First-principles data

Compound  Symmetry  System  Functional  Result
NaLaZr2O6  Imm2, #44  ε_biax = +3.6% in the (001) plane  PBEsol  unit-cell edge length a 5.990 Å; unit-cell edge length b 8.346 Å; c-axis lattice parameter 5.571 Å; theoretical density 5.251 g/cc; average nearest-neighbor distance 2.154 Å; minimum distance from La to its nearest neighbors 2.346 Å
In2PN  P-4m2, #115  at p = 2 GPa  PET-MAD-S 1.6 (machine-learned potential)  V/N 19.7 Å³/atom
ordered CdS0.5Te0.5  P3m1, #156  uniaxial strain ∥ [11-20]: +1%  PET-OMAD-S+D3(BJ) (machine-learned potential)  ΔE vs. the undeformed cell 0.342 meV per atom; uniaxial stress (+ tensile, − compressive) 0.392 GPa
YBi2O4Cl  P4/mmm, #123  ε = +2.25% along [001], all other strain components zero  PBE  lowest optical-branch frequency at the BZ center (negative for an imaginary mode) 51.67 cm-1; average ε_∞ 5.381; direction-averaged n(0) 2.320